## La3AuGa2 in P4/mmm, tetragonal
r2SCAN results
ε_2 at 0.5 eV excluding the intraband (Drude) term: 40
ε_2 at 0.75 eV excluding the intraband (Drude) term: 33
ε_2 at 1 eV excluding the intraband (Drude) term: 42
ε_2 at 1.25 eV excluding the intraband (Drude) term: 40
ε_2 at 1.5 eV excluding the intraband (Drude) term: 37
ε_2 at 2 eV excluding the intraband (Drude) term: 20

## Cs4NaHg3F12 in Im-3m, cubic
r2SCAN results
mean Bader basin volume V_Bader of Cs: 33.1 Å3
mean Bader basin volume V_Bader of Na: 8.6 Å3
mean Bader basin volume V_Bader of Hg: 16.6 Å3
mean Bader basin volume V_Bader of F: 15.4 Å3